formula  case  method  remark  result
hydrogen-terminated silicon (110) surface with one H atom on each topmost Si  reaction Si-H* + B2H6 → Si-B2H5* + H2, 1.25 nm² cell, gas at 10 Pa  transition-state theory on rev-vdW-DF2//r2SCAN+rVV10  this method missed its lab check on sticking probabilities; a lower path may exist  log10 of net reaction events per site per second at 150 °C, disregarding competing reactions -15.8; log10 of net reaction events per site per second at 250 °C, disregarding competing reactions -12.5; log10 of net reaction events per site per second at 350 °C, disregarding competing reactions -10.2; log10 of net reaction events per site per second at 450 °C, disregarding competing reactions -8.5
a-Ta2O5 with an OH site density of 4.7 sites/nm²  reaction HfCp(NMe2)3 → Hf(C5H5)(NMe2)2* + NMe2* (HfCp(NMe2)3 = (cyclopentadienyl)tris(dimethylamido)hafnium), 1.27 nm² cell, gas at 10 Pa  transition-state theory on r2SCAN+rVV10  this method missed its lab check on sticking probabilities; one patch of a glass that a learned potential made; the product can fall back, so it assumes a further step that takes 1 s; the slab has a lower form; with estimated vibrations  log10 of net reaction events per site per second at 150 °C, disregarding competing reactions -0.4; log10 of net reaction events per site per second at 250 °C, disregarding competing reactions -0.5; log10 of net reaction events per site per second at 350 °C, disregarding competing reactions -3.0; log10 of net reaction events per site per second at 450 °C, disregarding competing reactions -5.1
clean (0001) facet of Ru  reaction Ru(EtCp)(NC4H4) → Ru(EtCp)* + NC4H4* (Ru(EtCp)(NC4H4) = (ethylcyclopentadienyl)(pyrrolyl)ruthenium) at a full inhibitor layer of acetic acid (bound by AcOH → C2H3O2* + ½ H2; 7.6 per nm²), 1.57 nm² cell, gas at 10 Pa  transition-state theory on optB88-vdW//r2SCAN+rVV10  not checked against measurements; a structure isn't fully relaxed; a surface atom is drawn up, over an unknown barrier; from a constrained structure, not a true saddle; its electronic state is in doubt; the final products' energy is unknown; the inhibitors move aside, over an unknown barrier; with estimated vibrations  log10 of net reaction events per site per second at 150 °C, disregarding competing reactions -85.9; log10 of net reaction events per site per second at 250 °C, disregarding competing reactions -69.7; log10 of net reaction events per site per second at 350 °C, disregarding competing reactions -58.7
amorphous SiO2 with 4.1 OH per nm²  reaction O-H* + Ru(chd)(CO)3 → O-Ru(CO)3(chd·H)* (Ru(chd)(CO)3 = tricarbonyl(1,3-cyclohexadiene)ruthenium) at a full inhibitor layer of bis(dimethylamino)dimethylsilane (bound by SiMe2(NMe2)2 + H* → SiC4H12N* + C2H7N; 2.1 per nm²), less one molecule per cell,, 1.45 nm² cell, gas at 10 Pa  transition-state theory on ωB97M-V//r2SCAN+rVV10  not checked against measurements; an unconfirmed saddle; one patch of a glass that a learned potential made; the product can fall back, so it assumes a further step that takes 1 s; the reference layer relaxed to a lower form; the slab has a lower form; with estimated vibrations  log10 of net reaction events per site per second at 150 °C, disregarding competing reactions -13.2; log10 of net reaction events per site per second at 250 °C, disregarding competing reactions -13.7; log10 of net reaction events per site per second at 350 °C, disregarding competing reactions -13.9
a-HfO2 with an OH site density of 6.7 sites/nm²  reaction [C4H9S]* + Hf(MeCp)2Me2 → Me* + [C4H9S]Hf(MeCp)2Me (Hf(MeCp)2Me2 = dimethylbis(methylcyclopentadienyl)hafnium) at a full inhibitor layer of butanethiol (bound by BuSH + OH* → C4H9S* + H2O; 3.3 per nm²), less one molecule per cell,, 1.19 nm² cell, gas at 10 Pa  transition-state theory on ωB97M-V//r2SCAN+rVV10  not checked against measurements; one patch of a glass that a learned potential made; with estimated vibrations  log10 of net reaction events per site per second at 150 °C, disregarding competing reactions -15.1; log10 of net reaction events per site per second at 250 °C, disregarding competing reactions -11.4; log10 of net reaction events per site per second at 350 °C, disregarding competing reactions -8.9
amorphous Al2O3 with 7.2 OH per nm²  reaction [C5H7O2]* + AlMe2(OiPr) → Me* + [C5H7O2]AlMe(OiPr)* (AlMe2(OiPr) = isopropoxodimethylaluminium) at a full inhibitor layer of acetylacetone (enol) (bound by Hacac + OH* → C5H7O2* + H2O; 3.6 per nm²), less one molecule per cell,, 1.11 nm² cell, gas at 10 Pa  transition-state theory on r2SCAN+rVV10  not checked against measurements; a higher saddle may lie on the way; one patch of a glass that a learned potential made; the product can fall back, so it assumes a further step that takes 1 s; the slab has a lower form; with estimated vibrations  log10 of net reaction events per site per second at 150 °C, disregarding competing reactions -7.2; log10 of net reaction events per site per second at 250 °C, disregarding competing reactions -8.9; log10 of net reaction events per site per second at 350 °C, disregarding competing reactions -10.1
clean (111) facet of Cu  reaction HfCp(NMe2)3 → Hf(C5H5)(NMe2)2* + NMe2* (HfCp(NMe2)3 = (cyclopentadienyl)tris(dimethylamido)hafnium) at a full inhibitor layer of 1,2,4-triazole (bound by triazole → C2H2N3* + ½ H2; 5.4 per nm²), 1.48 nm² cell, gas at 10 Pa  transition-state theory on r2SCAN+rVV10  not checked against measurements; a lower path may exist; an unconfirmed saddle; the inhibitors move aside, over an unknown barrier; with estimated vibrations  log10 of net reaction events per site per second at 150 °C, disregarding competing reactions -19.7; log10 of net reaction events per site per second at 250 °C, disregarding competing reactions -16.2; log10 of net reaction events per site per second at 350 °C, disregarding competing reactions -14.4
pristine TiN(100)  reaction [C2H3O2]* + Zr(NMe2)4 → NMe2* + [C2H3O2]Zr(NMe2)3* (Zr(NMe2)4 = tetrakis(dimethylamido)zirconium) at a full inhibitor layer of acetic acid (bound by AcOH → C2H3O2* + ½ H2; 5.6 per nm²), less one molecule per cell,, 1.78 nm² cell, gas at 10 Pa  transition-state theory on rev-vdW-DF2//r2SCAN+rVV10  not checked against measurements; from a constrained structure, not a true saddle; its electronic state is in doubt; the product can fall back, so it assumes a further step that takes 1 s; the top may be a constrained point on the way into the layer; with estimated vibrations  log10 of net reaction events per site per second at 150 °C, disregarding competing reactions -18.2; log10 of net reaction events per site per second at 250 °C, disregarding competing reactions -18.7; log10 of net reaction events per site per second at 350 °C, disregarding competing reactions -19.0
bare Mo(110)  reaction TaCl5 → TaCl2* + Cl* + Cl* + Cl* (in which further bonds part too), 1.12 nm² cell, gas at 10 Pa  transition-state theory on r2SCAN+rVV10  this method missed its lab check on sticking probabilities; a higher saddle may lie on the way; an upper limit; no saddle was found; other bonds change too  log10 of net reaction events per site per second at 150 °C, disregarding competing reactions 4.1; log10 of net reaction events per site per second at 250 °C, disregarding competing reactions 4.1; log10 of net reaction events per site per second at 350 °C, disregarding competing reactions 4.0; log10 of net reaction events per site per second at 450 °C, disregarding competing reactions 4.0
amorphous Si3N4 surface with 4.3 NH2 nm⁻² and 4.3 NH nm⁻²  reaction N-H* + Ru(tmm)(CO)3 → N-Ru(CO)3(tmm·H)* (Ru(tmm)(CO)3 = tricarbonyl(trimethylenemethane)ruthenium) at a full inhibitor layer of benzoic acid (bound by PhCOOH + NH2* → C7H5O2* + NH3; 4.3 per nm²), less one molecule per cell,, 1.16 nm² cell, gas at 10 Pa  transition-state theory on ωB97M-V//r2SCAN+rVV10  not checked against measurements; from a constrained structure, not a true saddle; its edge-sharing tetrahedra may be unusually reactive; one patch of a glass that a learned potential made; the product can fall back, so it assumes a further step that takes 1 s; the slab has a lower form; the true top may be higher; with estimated vibrations  log10 of net reaction events per site per second at 150 °C, disregarding competing reactions -29.8; log10 of net reaction events per site per second at 250 °C, disregarding competing reactions -26.7; log10 of net reaction events per site per second at 350 °C, disregarding competing reactions -24.6
a-TiO2 with an OH site density of 4.1 sites/nm²  reaction C4H10O3P* + H2O → BuPO3H2 + OH* at a full inhibitor layer of butylphosphonic acid (bound by BuPO3H2 + OH* → PC4H10O3* + H2O; 3.4 per nm²), 1.46 nm² cell, gas at 10 Pa  transition-state theory on rev-vdW-DF2//r2SCAN+rVV10  r2SCAN+rVV10 missed its lab check on layers' densities and losses; an unconfirmed saddle; one patch of a glass that a learned potential made; the loss may only thin the layer; the products lie above the transition state; the saddle covers only an earlier part of the step; the saddle covers only part of the step; the top comes before the co-reactant splits; with estimated vibrations  log10 of net reaction events per site per second at 150 °C, disregarding competing reactions -13.1; log10 of net reaction events per site per second at 250 °C, disregarding competing reactions -10.2; log10 of net reaction events per site per second at 350 °C, disregarding competing reactions -8.3; log10 of net reaction events per site per second at 450 °C, disregarding competing reactions -6.8
non-crystalline RuO2 skin on Ru(0001) carrying 3.8 OH groups per nm² (native oxide of ruthenium, modelled)  reaction O-H* + Ru(tmm)(CO)3 → O-Ru(CO)3(tmm·H)* (Ru(tmm)(CO)3 = tricarbonyl(trimethylenemethane)ruthenium) at a full inhibitor layer of (dimethylamino)trimethylsilane (bound by SiMe3(NMe2) + H* → SiC3H9* + C2H7N; 2.5 per nm²), 1.57 nm² cell, gas at 10 Pa  transition-state theory on optB88-vdW//r2SCAN+rVV10  not checked against measurements; a surface atom is drawn up, over an unknown barrier; from a constrained structure, not a true saddle; its electronic state is in doubt; one patch of a glass that a learned potential made; the product can fall back, so it assumes a further step that takes 1 s; the true top may be higher; with estimated vibrations  log10 of net reaction events per site per second at 150 °C, disregarding competing reactions -22.1; log10 of net reaction events per site per second at 250 °C, disregarding competing reactions -20.6; log10 of net reaction events per site per second at 350 °C, disregarding competing reactions -19.5
bare W(110)  reaction [CH2O]* + HfI4 → I* + [CH2O]HfI3* at a full inhibitor layer of trimethoxy(propyl)silane (bound by Si(nPr)(OMe)3 → SiC5H13O2* + CH2O* + ½ H2; 2.0 per nm²), 1.48 nm² cell, gas at 10 Pa  transition-state theory on optB88-vdW//r2SCAN+rVV10  not checked against measurements; from a constrained structure, not a true saddle; the product can fall back, so it assumes a further step that takes 1 s; the true top may be higher; with estimated vibrations  log10 of net reaction events per site per second at 150 °C, disregarding competing reactions -2.2; log10 of net reaction events per site per second at 250 °C, disregarding competing reactions -2.4; log10 of net reaction events per site per second at 350 °C, disregarding competing reactions -3.8